Simulation summary

Compound  Space group  Functional  Total-energy difference E − E_P4/nmm [meV/atom]
TaPd  Pm-3m  RPA@r2SCAN  371.8
PbO  F-43m  r2SCAN+rVV10  307.9